Within PBEsol on r²SCAN+rVV10 geometries, perovskite-phase KNbO3 ((001) film, +1% biaxial epitaxial strain, Amm2, apc ≤ bpc) (remark: not checked against measurements) is found to have an average a-axis dynamical effective charge of oxygen of -2.84 e, an avg. O Born effective charge (BEC, bb component) of -2.84 e and a mean oxygen Born dynamical charge along c of -3.34 e. Within ωB97M-V//ωB97X-D3(BJ), gaseous Y(MeCp)2 (name: bis(methylcyclopentadienyl)yttrium) is found to have an Y 5s character of the orbital vacated on vertical ionization of 50 %, an Y 4d character of the orbital vacated on vertical ionization of 34 %, a C 2p character of the orbital vacated on vertical ionization of 5 %, a vacated-MO fraction outside the free atoms' occupied AO shells (vertical ionization) of 11 % and an RMS radius of the vertically ionized orbital of 2.1 Å.